WRuO4(100) (Cmmm, #65), 10.2 Å film | DFT-LDA | DOS within ~0.2 eV of EF 0.661 states/eV per atom
Sc6ZnAl5(010) (Cmmm, #65), 14.2 Å film | DFT (PBEsol) | DOS within ~0.2 eV of EF 0.558 states/eV per atom
InSn2Sb3 (I4/mmm, #139), Se substitutional on Sb (Se_Sb) (next to 1 In and 5 Sn), 1 in 15 | HSE06 hybrid DFT (remark: doubtful: it includes the strain energy of another functional's geometry) | ΔE_sub -0.86 eV
TaMo4N5 (Amm2, #38) | r2SCAN meta-GGA | cell length a 2.851 Å | cell length b 2.878 Å | cell length c 24.91 Å
Ir4Ni5 (I4/mmm), (110) surface, 11.0 Å film | DFT (PBEsol) | DOS within ~0.2 eV of EF 1.679 states/eV per atom
Sr2Cu3Ga4Ge (P-4m2), Al substituting for Ge, 1 in 4 | r2SCAN meta-GGA | DOS within ~0.4 eV of EF 0.375 states/eV per atom
SrCaNCl (R3m, #160) | HSE06 hybrid DFT | effective mass of electrons 0.56 m_e
FeCoNiGa (I-4m2, #119), Au substitutional on Co (Au_Co), 1 in 8 | DFT (PBEsol) | ΔE_sub 0.99 eV
FrK2CrO4(100) (I-42m, #121), 12.7 Å film | HSE06 hybrid DFT | total magnetic moment per atom 0.12 μB/atom
Ti4FePd3(110) (P4/mmm, #123), 10.0 Å film | DFT-LDA | electron work function 3.92 eV
As2Te3, Cl substituting for Te (3-fold site) in a sheet, 4.76% Cl | r2SCAN meta-GGA | thickness d from the bottommost to the topmost atom 7.103 Å | doped-site bond distance d_avg, averaged over the 3 nearest neighbours 2.954 Å | relative variation of the area per atom 1.636 %
NaLiTe (Pnma), P substituting for Te, 1 in 8 | TASK | computed widest DOS gap near the Fermi level EF 3.893 eV | computed HOMO-LUMO gap 0.218 eV
Cd2SSe (Pmm2) | DD-r²SCANH | computed widest DOS gap near the Fermi level EF 2.101 eV | computed HOMO-LUMO gap 2.101 eV
Nb6Cu7 (R-3m), (10-11) surface, 12.6 Å film | HSE06 hybrid DFT (remark: doubtful: it includes the strain energy of another functional's geometry) | surface formation energy 2.16 J m-2
Sn2S3Se, Bi substituting for Se in a sheet, 1 in 6 | TASK | total spin magnetic moment of the cell 1 μB | highest spin magnetic moment among all atomic sites 0.336 μB
Pb4SnSTe4 (Cm) | DFT (PBEsol) | incompressibility 47 GPa
Co4Pt (I4/m, #87) | PET-OMat-S (machine-learned potential) | incompressibility 149 GPa
Ta2RuNiSi2(11-20) (R3m, #160), 4.1 Å film | DFT (PBEsol) | surface formation energy 2.51 J m-2
Fe5Ir4 (I4/mmm, #139) | DFT-LDA (remark: not the ground state) | total magnetic moment per atom 1.10 μB/atom
La2CoAlO6(11-20) (R-3, #148), 10.7 Å film | MACE-MPA-0 (machine-learned potential) | surface formation energy 0.81 J m-2
La3Rh2 (R-3), neutral Rh vacancy, 30-atom cell, Rh-rich | DFT (PBEsol) | E_form 1.62 eV
IrGe (Pnma), (100) surface, 13.9 Å film | HSE06 hybrid DFT | DOS within ~0.2 eV of EF 0.404 states/eV per atom
Heusler ZrRu2Sn, In substitutional on Sn (In_Sn), 1 in 8 | rev-vdW-DF2 | ΔE_sub 0.11 eV
SrTe3(100) (P-421m, #113), 3.9 Å film | HISS | computed band gap Eg 1.53 eV